CSe2 (Cmce), at 2 GPa by SOGGA11-X => calculated bandgap 4.06 eV
YLuCl2Br4 (C2), +0.75% (001) biaxial strain by HSE06+D3 => calculated bandgap 5.45 eV
Ga4NP2As (P3m1), at the lattice parameters of Al4NP2As by HSE06 hybrid DFT => calculated bandgap 0.00 eV
Ti5Ga (Cmmm) by PBEsol+DMFT => calculated bandgap 0.00 eV
hcp Ru (P63/mmc) by GW (G0W0@PBEsol) => calculated bandgap 0.00 eV; vs experiment: band gap 0 eV (hexagonal, a metal, no gap)
Hf4Pd5In (P4/mmm) by HSE06 hybrid DFT => calculated bandgap 0.00 eV
ZrCu3S4 (P-43m), -1% biaxial strain in the (001) plane by rev-vdW-DF2 => calculated bandgap 0.00 eV
CuS (P63mc) by r2SCAN meta-GGA => calculated bandgap 0.00 eV
SrFe2Se4 (I4/m), +2.4% (001) biaxial strain by PBEsol+DMFT => calculated bandgap 0.00 eV
PbGeSi (P-3m1), +2.4% biaxial strain in the (0001) plane by HSE06 hybrid DFT => calculated bandgap 0.00 eV
Ta3NbO10 (P1) by evGW0@r²SCAN => calculated bandgap 4.67 eV
Pb2ScBiO6 (R-3), -0.75% [0001] uniaxial strain by HSE12 => calculated bandgap 3.22 eV
Cr2AlInSe6 (Cm), spins alternating (001) planes by HSE06 hybrid DFT => calculated bandgap 1.55 eV
Ba3BiO (Pm-3m), +2% (111) biaxial strain by HSE06 hybrid DFT => calculated bandgap 0.00 eV
ordered Sn0.625Si0.375 (P-4m2) by revTPSS => calculated bandgap 0.00 eV
Ga3PAsSb (P3m1), +1% [0001] uniaxial strain by HSE06 hybrid DFT => calculated bandgap 0.27 eV